DFT results

compound, symmetry, case, method, result
TaPt, "Pmma, #51", uniaxial strain ε = +1% along [001], r2SCAN meta-GGA, longest Ta–X distance (X = first-shell neighbor) 2.952 Å; strain averaged over the two transverse directions -0.267 %
Al₂Cu₂S₂TeSe, "Cm, #8", -, r²SCAN+SOC, volume per atom 20 Å3/atom